According to DFT-r2SCAN, the point defect In$_{i}^{0}$ in cesium indium bromide CsInBr$_{3}$ (space group R$\bar{3}$, No. 148) (30-atom cell, chemical potentials of the pure elements) has a formation energy of 1.24 eV.
At the AM05 level, a neutral Si vacancy (site 2 of 3) in Ge2Si3 (space group I-4m2) (30-atom cell, Ge-rich) (remark: doubtful: it includes the strain energy of another functional's geometry) shows a formation energy of 3.48 eV.
According to optB88-vdW, the point defect V$_{Ta}^{0}$ in titanium tantalum boride TiTaB$_{3}$ (space group Cmcm, No. 63) (50-atom cell, chemical potentials of the pure elements) (remark: doubtful: it includes the strain energy of another functional's geometry) has a formation energy of 4.40 eV.
At the r2SCAN+rVV10 level, the point defect Vac$_{I}^{0}$ in niobium vanadium iodide NbVI$_{6}$ (space group P$\bar{3}$1m, No. 162) (24-atom cell, chemical potentials of the pure elements) shows a formation energy of 2.32 eV.
According to DFT-PBEsol, the point defect V$_{Pd}^{0}$ (4-fold site) in lanthanum palladium silver phosphide La$_{2}$Pd$_{3}$AgP$_{4}$ (space group P$\bar{4}$m2, No. 115) (40-atom cell, chemical potentials of the pure elements) has a formation energy of 1.46 eV.
At the DFT-HSE06 level, the point defect V$_{Zn}^{0}$ (site 2 of 2) in Sr-Au-Zn compound Sr$_{2}$AuZn$_{3}$ (space group Fmmm, No. 69) (36-atom cell, chemical potentials of the pure elements) (remark: doubtful: it includes the strain energy of another functional's geometry) shows a formation energy of 0.66 eV.
According to DFT-PBEsol, the point defect C$_{Si}^{0}$ (next to 1 C) in Si$_{3}$CGe$_{2}$ (space group C222$_{1}$, No. 20) (24-atom cell, chemical potentials of the pure elements) has a formation energy of 2.47 eV.
At the r2SCAN+D3(BJ) level, the point defect Cl$_{Se}^{0}$ (site 3 of 3) in WSe$_{6}$ICl$_{6}$ (space group P$\bar{1}$, No. 2) (28-atom cell, chemical potentials of the pure elements) shows a formation energy of -0.33 eV.
According to DFT-r2SCAN, the point defect Pd$_{In}^{0}$ in Y-Pd-In compound YPd$_{9}$In$_{2}$ (space group P4/mmm, No. 123) (24-atom cell, chemical potentials of the pure elements) has a formation energy of 2.06 eV.
According to DFT-r2SCAN, a neutral Ag vacancy (site 2 of 2) in BaAg2SiSTe3 (space group P1) (32-atom cell, from the pure elements) (remark: doubtful: it includes the strain energy of another functional's geometry) has a formation energy of 0.23 eV.
According to DFT-HSE06, the point defect Ag$_{Sn}^{0}$ in Ag-Sn-Bi compound AgSnBi (space group R$\bar{3}$m, No. 166) (24-atom cell, chemical potentials of the pure elements) (remark: doubtful: it includes the strain energy of another functional's geometry) has a formation energy of 0.43 eV.
At the PET-OMat-S (machine-learned potential) level, the point defect V$_{Te}^{0}$ (next to 3 Hg and 1 Zn) in HgZn$_{3}$STe$_{3}$ (space group P3m1, No. 156) (32-atom cell, chemical potentials of the pure elements) shows a formation energy of 0.86 eV.
According to PET-OMat-S (machine-learned potential), the point defect N$_{C}^{0}$ in Nb$_{3}$CN$_{2}$ (space group Cmc2$_{1}$, No. 36) (24-atom cell, chemical potentials of the pure elements) has a formation energy of -1.16 eV.
At the PET-OMat-S (machine-learned potential) level, the point defect V$_{Ti}^{0}$ in scandium titanium nitride Sc$_{4}$TiN$_{5}$ (space group I4/mmm, No. 139) (50-atom cell, chemical potentials of the pure elements) shows a formation energy of 4.16 eV.
At the PET-MAD-S 1.6 (machine-learned potential) level, a neutral Ge interstitial in SnGe7 (space group C2/m) (32-atom cell, Ge-rich) shows a formation energy of 3.44 eV.
According to DFT-r2SCAN, the point defect V$_{Te}^{0}$ (next to 2 Ni) in nickel tin telluride NiSnTe$_{4}$ (space group P2/m, No. 10) (24-atom cell, chemical potentials of the pure elements) (remark: doubtful: it includes the strain energy of another functional's geometry) has a formation energy of 0.41 eV.
According to r2SCAN-L, the point defect V$_{Nb}^{0}$ in Nb-Co-Ni compound NbCo$_{4}$Ni (space group F$\bar{4}$3m, No. 216) (24-atom cell, chemical potentials of the pure elements) (remark: doubtful: it includes the strain energy of another functional's geometry) has a formation energy of 3.58 eV.
According to DFT-HSE06, the point defect V$_{Zr}^{0}$ in lanthanum zirconium germanide LaZrGe (space group P4/nmm, No. 129) (24-atom cell, chemical potentials of the pure elements) (remark: doubtful: it includes the strain energy of another functional's geometry) has a formation energy of 1.75 eV.
According to DFT-r2SCAN, the point defect V$_{Sr}^{0}$ in strontium silver arsenide SrAg$_{6}$As$_{2}$ (space group P4/mmm, No. 123) (36-atom cell, chemical potentials of the pure elements) (remark: doubtful) has a formation energy of 3.90 eV.
At the PET-MAD-S 1.6 (machine-learned potential) level, a neutral Ti-on-Al antisite (next to 3 Al, 2 Mo and 7 Ti) in Ti4MoAl3 (space group Cm) (32-atom cell, from the pure elements) shows a formation energy of 0.65 eV.
According to DFT-HSE06, a neutral Mg-on-Ga antisite in MgPdGa (space group P-6m2) (36-atom cell, from the pure elements) (remark: doubtful: it includes the strain energy of another functional's geometry) has a formation energy of 0.31 eV.
According to r2SCAN+SOC, a neutral Zr-on-Al antisite in Zr2TiAl3 (space group P63/mmc) (36-atom cell, from the pure elements) (remark: doubtful: it includes the strain energy of another functional's geometry) has a formation energy of 1.48 eV.
According to DFT-PBEsol, a neutral Hf vacancy (site 1 of 2) in Hf2TaNb3N6 (space group P3m1) (48-atom cell, from the pure elements) has a formation energy of 2.82 eV.
At the rev-vdW-DF2 level, the point defect H$_{i}^{0}$ in Hf-Al compound Hf$_{5}$Al$_{11}$ (space group P4mm, No. 99) (32-atom host supercell, Hf-rich regime) (remark: doubtful: it includes the strain energy of another functional's geometry) shows a formation energy of 0.20 eV.
According to DFT-r2SCAN, the point defect V$_{Ti}^{0}$ (next to 2 Bi and 10 Ti) in Ti-Bi compound Ti$_{7}$Bi (space group I4/mmm, No. 139) (32-atom host supercell, Bi-rich regime) has a formation energy of 1.80 eV.
According to DFT-r2SCAN, the point defect Ga$_{Al}^{0}$ (site 2 of 4) in indium gallium aluminum phosphide InGa$_{3}$Al$_{4}$P$_{8}$ (space group R3m, No. 160) (48-atom cell, chemical potentials of the pure elements) has a formation energy of 0.45 eV.
According to r2SCAN+SOC, the point defect P$_{i}^{0}$ in Y$_{8}$ZnP$_{3}$Te$_{4}$ (space group R$\bar{3}$m, No. 166) (32-atom cell, chemical potentials of the pure elements) (remark: doubtful: it includes the strain energy of another functional's geometry) has a formation energy of -1.05 eV.
At the r2SCAN+D3(BJ) level, the point defect V$_{Cd}^{0}$ (site 4 of 4) in MgCd$_{2}$S$_{2}$Se (space group Cm, No. 8) (36-atom cell, chemical potentials of the pure elements) (remark: doubtful: it includes the strain energy of another functional's geometry) shows a formation energy of 4.06 eV.
At the DFT-r2SCAN level, a neutral Ga vacancy in MgPt2Zn2Ga2 (space group R-3m) (28-atom cell, from the pure elements) shows a formation energy of 1.23 eV.
At the BEEF-vdW level, the point defect H$_{i}^{0}$ in copper iron sulfide CuFe$_{2}$S$_{3}$ (space group Pnma, No. 62) (24-atom cell, chemical potentials of the pure elements) (remark: doubtful: it includes the strain energy of another functional's geometry) shows a formation energy of 0.59 eV.
According to BEEF-vdW, the point defect V$_{Nb}^{0}$ (next to 4 Mn and 10 Nb) in Nb-Mn compound Nb$_{5}$Mn (space group P4/mmm, No. 123) (24-atom host supercell, Nb-rich regime) (remark: doubtful: it includes the strain energy of another functional's geometry) has a formation energy of 3.50 eV.
At the DFT-HSE06 level, the point defect V$_{Ge}^{0}$ in SrRhGe$_{2}$Si (space group I4mm, No. 107) (25-atom cell, chemical potentials of the pure elements) (remark: doubtful: it includes the strain energy of another functional's geometry) shows a formation energy of 1.83 eV.